DFT results

Task: estimate the r2SCAN meta-GGA result for Pd6NiSn in P4/mmm, #123.
Answer: lattice parameter a 5.550 angstrom, unit-cell edge length c 3.899 angstrom, calculated density 11.28 g/cc, mean nearest-neighbour distance 2.736 angstrom and mean bond length at the Pd site for 12-fold coordination 2.769 angstrom

Task: estimate the HSE06 hybrid DFT result for TlCdCrCl6 in P312, #149.
Answer: lattice parameter a 6.563 angstrom, unit-cell edge length c 7.122 angstrom, calculated density 3.635 g/cc, mean nearest-neighbour distance 2.493 angstrom and shortest interatomic distance d_min 2.362 angstrom

Task: estimate the r2SCAN meta-GGA result for a P-on-Te substitution (P_Te) (site 1 of 2) in Cd5Se3Te2 in Cm, #8 (1 in every 6 substituted).
Answer: lattice parameter a 7.617 angstrom, lattice parameter b 4.416 angstrom, unit-cell edge length c 18.36 angstrom, average distance from the dopant site to its 4 nearest neighbors 2.502 angstrom and relative change in volume per atom -2.334 %

Task: estimate the r2SCAN meta-GGA result for a Ta-on-Os substitution (Ta_Os) in ZnOsF6 in R-3, #148 (1 in every 4 substituted).
Answer: lattice parameter a 5.040 angstrom, unit-cell edge length c 13.95 angstrom, average distance from the dopant site to its 6 nearest neighbors 1.904 angstrom and relative change in volume per atom 1.663 %